DFT results

Within r2SCAN, ZrSnSi2O8 [I-4] (-1.5% biaxial strain in the (001) plane) is found to have a lattice constant a of 4.634 Å, a lattice constant c of 10.83 Å, a density of 5.629 g/cm³, a mean distance to the nearest neighbour of 1.717 Å, a shortest distance from Si to its first shell of neighbours of 1.639 Å and a longest distance from Si to its first shell of neighbours of 1.648 Å.
ordered Pb2Cu2Te0.5S0.5Se2 [P-1] ((100) biaxial strain, ε = +2.4%) was studied in r2SCAN, where its lattice constant a equals 6.504 Å, its lattice constant b equals 7.577 Å, its lattice constant c equals 8.354 Å, its density equals 7.658 g/cm³, its mean distance to the nearest neighbour equals 2.585 Å and its shortest distance from Te to its first shell of neighbours equals 2.700 Å.